DFT results

crystal	space group	measured	theory	remark	formation enthalpy [eV/atom]
ordered In0.5Al0.5N	P3m1	-	PBEsol	-	-0.66
Nb2VB6	R-3m	-	PBEsol	-	-0.77
ZrTa2B6	R-3m	-	PBE	-	-0.79
ZrW3N4	Pm-3m	-	r2SCAN	-	-0.28
Ta2Si	I4/mcm	formation enthalpy -0.4367 eV/atom (tetragonal)	PBE	doubtful: it includes the strain energy of another functional's geometry	-0.55
L12 Pt3In	Pm-3m	-	SCAN	-	-0.43
TaNb2C3	P-3m1	-	PBEsol	-	-0.65
AgSn3	I4/mmm	-	PBEsol	-	0.06
TiWAlC	P6_3mc	-	PET-OMat-S (machine-learned potential)	-	-0.50
HfTa2C3	I4/mmm	-	PET-OMAD-S (machine-learned potential)	-	-0.82
ScCuSn	F-43m	-	PBEsol	-	-0.59
Al3S2	R32	-	PBEsol	-	-0.10
HfWC	P3m1	-	PET-MAD-S 1.6 (machine-learned potential)	-	-0.49
TiMoCu2	P4mm	-	MACE-MPA-0 (machine-learned potential)	-	0.03
Ga2AlSbAs2	I-4m2	-	PBEsol	-	-0.26
GaAl2N3	I-4m2	-	PBE	-	-1.12
AlZrC2	R-3m	-	PET-OMat-S (machine-learned potential)	-	-0.07
AlB2N2P	P3m1	-	PBEsol	-	-0.69
ordered Ga0.25Al0.75P0.5As0.5	P-4m2	-	PBEsol	-	-0.45
ordered Hg0.5Zn0.5Se0.5Te0.5	R3m	-	LDA	-	-0.29
rock-salt TaC	-	formation enthalpy -142.7 kJ/mol (298.15 K)	PBEsol	-	-0.67
KLaS2	R-3m	-	r2SCAN	doubtful: it includes the strain energy of another functional's geometry	-2.22
TaMo2N3	P-62m	-	r2SCAN	-	-0.72
Zr3CN2	I4/mmm	-	rev-vdW-DF2	-	-1.67